Calculations on tetragonal (P42/nmc) Hf0.25Zr0.75O2 with Ba on 6.25% of the cation sites and compensating vacancies on 3.12% of the O sites (stress-free, one quasi-random Zr23Hf7Ba2O62 cell) with r2SCAN+rVV10 (remark: the tetragonal cell is distorted, and is tetragonal only on average) yield a Q_Bader(Ba), mean of 1.55 e, a Q_Bader(Zr), mean of 2.69 e, a Q_Bader(Hf), mean of 2.73 e and a Q_Bader(O), mean of -1.35 e.

With r2SCAN+rVV10, we obtain for monoclinic (P21/c) HfO2 with Ba on 3.12% of the cation sites and compensating vacancies on 1.56% of the O sites (clamped to the polar phase's (001) plane at 0% biaxial strain, in its own lowest orientation, one quasi-random Hf31BaO63 cell) a Q_Bader(Ba), mean of 1.53 e, a Q_Bader(Hf), mean of 2.72 e and a Q_Bader(O), mean of -1.36 e.

Calculations on polar orthorhombic ZrO2 (space group 29) with cation-site Ba at 3.12% and compensating O vacancies on 1.56% of the O sublattice ((111) film at -2% biaxial strain, one quasi-random Zr31BaO63 cell) with r2SCAN+rVV10 yield a Q_Bader(Ba), mean of 1.52 e, a Q_Bader(Zr), mean of 2.68 e and a Q_Bader(O), mean of -1.34 e.

Calculations on monoclinic (P21/c) Hf0.5Zr0.5O2 with Ba on 3.12% of the cation sites and compensating vacancies on 1.56% of the O sites (clamped to the polar phase's (001) plane at -1% biaxial strain, in its own lowest orientation, one quasi-random Zr16Hf15BaO63 cell) with r2SCAN+rVV10 yield a Q_Bader(Ba), mean of 1.53 e, a Q_Bader(Hf), mean of 2.71 e, a Q_Bader(Zr), mean of 2.67 e and a Q_Bader(O), mean of -1.35 e.

With r2SCAN+rVV10, we obtain for barium-doped tetragonal ZrO2 (space group P42/nmc) with Ba on 6.25% of its cation sites and compensating vacancies on 3.12% of its O sites (clamped to the polar phase's (001) plane at 0% biaxial strain, in its own lowest orientation, one quasi-random Zr30Ba2O62 cell) (remark: the tetragonal cell is distorted, and is tetragonal only on average) a Q_Bader(Ba), mean of 1.55 e, a Q_Bader(Zr), mean of 2.68 e and a Q_Bader(O), mean of -1.35 e.

Calculations on barium-doped tetragonal Hf0.5Zr0.5O2 (space group P42/nmc) with Ba on 6.25% of its cation sites and compensating vacancies on 3.12% of its O sites (stress-free, one quasi-random Hf15Zr15Ba2O62 cell) with r2SCAN+rVV10 (remark: the tetragonal cell is distorted, and is tetragonal only on average) yield a Q_Bader(Ba), mean of 1.55 e, a Q_Bader(Hf), mean of 2.72 e, a Q_Bader(Zr), mean of 2.69 e and a Q_Bader(O), mean of -1.36 e.

Calculations on polar orthorhombic Hf0.5Zr0.5O2 (space group 29) with cation-site Ba at 9.38% and compensating O vacancies on 4.69% of the O sublattice (stress-free, one quasi-random Zr15Hf14Ba3O61 cell) with r2SCAN+rVV10 (remark: a more distorted form of the stress-free polar phase is lower) yield a Q_Bader(Ba), mean of 1.54 e, a Q_Bader(Hf), mean of 2.71 e, a Q_Bader(Zr), mean of 2.67 e and a Q_Bader(O), mean of -1.35 e.

Calculations on polar orthorhombic HfO2 (space group 29) with cation-site Ba at 6.25% and compensating O vacancies on 3.12% of the O sublattice ((001) film at 0% biaxial strain, one quasi-random Hf30Ba2O62 cell) with r2SCAN+rVV10 yield a Q_Bader(Ba), mean of 1.53 e, a Q_Bader(Hf), mean of 2.72 e and a Q_Bader(O), mean of -1.36 e.

With r2SCAN+rVV10, we obtain for monoclinic (P21/c) ZrO2 with Ba on 9.38% of the cation sites and compensating vacancies on 4.69% of the O sites (stress-free, one quasi-random Zr29Ba3O61 cell) a Q_Bader(Ba), mean of 1.55 e, a Q_Bader(Zr), mean of 2.66 e and a Q_Bader(O), mean of -1.34 e.

Calculations on polar orthorhombic (Pca21) ZrO2 with Ba on 6.25% of the cation sites and W on 6.25% of the cation sites (stress-free, one quasi-random Zr28Ba2W2O64 cell) with r2SCAN+rVV10 yield a Q_Bader(Ba), mean of 1.55 e, a Q_Bader(Zr), mean of 2.68 e, a Q_Bader(W), mean of 3.12 e and a Q_Bader(O), mean of -1.32 e.

Calculations on Ba-substituted Pbca HfO2 (antipolar orthorhombic), Ba/(all cations) = 3.12%, compensating O vacancy site fraction = 1.56% (stress-free, one quasi-random Hf31BaO63 cell) with r2SCAN+rVV10 yield a Q_Bader(Ba), mean of 1.53 e, a Q_Bader(Hf), mean of 2.73 e and a Q_Bader(O), mean of -1.36 e.